Simulation summary

formula, space group, system, functional, remark, axial ⁹¹Zr hyperfine coupling b (A∥ = a + 2b) [MHz]
monoclinic zirconium oxide, No. 14, "complex of Hf at the Zr position and C at the O position, charge -1, spin 1/2, on the O site with 4 Zr at a mean 2.21 Å, about C1 symmetry, nucleus: Zr with 6 O at 2.05 to 2.31 Å and 1 C at 2.27 Å, 2.27 Å from the atom with the most spin", PBEsol on HSE06 geometries, this charge is never the stable one; the isotropic part lacks core polarization, -17.9
HfZrO₄ (HZO), No. 7, "complex of an interstitial H atom and Sr at the Hf position, polar orthorhombic phase, Hf and Zr in alternate (001) planes, charge 0, spin 1/2, about C1 symmetry, nucleus: Zr with 7 O at 2.02 to 2.31 Å, 2.1 Å from the atom with the most spin", DD-PBE0 on HSE06 geometries, this charge is never the stable one; the isotropic part lacks core polarization, 0.80